Calculated properties

With r2SCAN, we obtain for Fe2SnS4 [Pnma] a volume of 19.9 Å^3/atom.
With r2SCAN, we obtain for Sc3SiN2 [P6_3/mmc] a volume of 13.8 Å^3/atom.
With r2SCAN, we obtain for CoNiSi [Pnma] a volume of 10.6 Å^3/atom.
With r2SCAN, we obtain for Sr4NiZn3 [Pm] a volume of 30.1 Å^3/atom.
Calculations on Sc5SbS4 [Immm] with r2SCAN yield a volume of 19.2 Å^3/atom.
Calculations on TiSn4O10 [P-1] with r2SCAN+rVV10 yield a volume of 11.7 Å^3/atom.
With HSE06+D3, we obtain for Mg2Ga2SeS4 [P-3m1] a volume of 19.9 Å^3/atom.
With r2SCAN, we obtain for YAl [Pm-3m] a volume of 23.4 Å^3/atom.
Calculations on Ba4Mg [I4/mmm] with r2SCAN+rVV10 yield a volume of 55.1 Å^3/atom.
With r2SCAN+rVV10, we obtain for Ca2P6O17 [P2_1] a volume of 12.2 Å^3/atom.
With r2SCAN+rVV10, we obtain for CuGa3As2Te2 [C2] a volume of 24.8 Å^3/atom.
Calculations on Sr5Ag2O8 [I4/mmm] with r2SCAN yield a volume of 15.0 Å^3/atom.